DFT results

[PET-OMat-S+D3(BJ) (machine-learned potential)] K2BaBiH in P2/m, Cs incorporated on the Ba sublattice, 1 in 6: substitution energy = 0.94 eV
[MS-B86bl] Sc4Pd2CuGa in R-3m: density of states within about 0.4 eV of the Fermi level = 0.603 states/eV per atom
[r²SCAN] EuRu2As2, (101) slab, about 8 Å thick, with Si for the outermost As: work function = 4.68 eV
[GGA-PBEsol] TaTi2SiC4 in P3m1: formation energy = -0.08 eV per atom
[GGA-PBEsol] Pb5Sn2Se7 in P-1, neutral Pb-on-Se antisite (next to 4 Pb and 2 Sn), 28-atom cell, from the pure elements: formation energy = 2.54 eV
[r²SCAN] La2PdZn in P21/m, neutral Pd vacancy, 32-atom cell, from the pure elements: formation energy = 2.26 eV
[SOGGA] tetragonal Heusler FeRh2Sn, (100) face, 8.2 Å film (remark: doubtful: it includes the strain energy of another functional's geometry): surface energy = 2.13 J/m²
[GGA-PBEsol] Sc2ZrCo3 in P4/mmm: net magnetic moment = 0.12 μB per atom
[r²SCAN] Sr4BiP2 in I-42d, Pb incorporated on the Bi sublattice, 1 in 4: lattice constant a = 9.638 Å, lattice constant c = 9.497 Å, mean distance from the doped site to its 8 nearest neighbours = 3.488 Å, change in volume per atom = 0.134 %
[rev-vdW-DF2] AuCu in Pm-3m, (110) face, 8.6 Å film (remark: doubtful: it includes the strain energy of another functional's geometry): surface energy = 1.31 J/m²
[PET-OMat-S (machine-learned potential)] PbHfO3 in R3c, Ag incorporated on the Pb sublattice, 1 in 6: substitution energy = 2.53 eV
[HISS] Nb4Mo in I4/m, (110) face, 10.3 Å film: work function = 3.71 eV
[r²SCAN] LaZnAl in Pnma, (001) face, 11.2 Å film: mean distance to the nearest neighbour = 2.830 Å, distance between the film's outermost nuclei = 10.37 Å, shortest distance between two atoms = 2.634 Å
[DFT-LDA] BaCd in Pm-3m, (110) surface, 8.8 Å film: density of states within about 0.2 eV of the Fermi level = 1.009 states/eV per atom
[r²SCAN] Hf2CoGe2 in Cmmm, Fe incorporated on the Co sublattice, 1 in 6: substitution energy = -0.24 eV
[optPBE-vdW] CaRhSiN in P4/nmm: density of states within about 0.4 eV of the Fermi level = 0.183 states/eV per atom